{"compound": "wurtzite GaN", "space_group": "P63mc", "system": "N on Ga's site, charge -2, spin 1, about C1 symmetry, nucleus: Ga with 4 N at 1.84 to 2.01 Å, 2.79 Å from the atom with the most spin", "method": "HSE06", "remark": "the state is in doubt; the ground state is unsure; the isotropic part lacks core polarization", "principal ⁶⁹Ga hyperfine value (smallest in size) [MHz]": -9.99, "principal ⁶⁹Ga hyperfine value (middle in size) [MHz]": -12.0, "principal ⁶⁹Ga hyperfine value (largest in size) [MHz]": -12.1}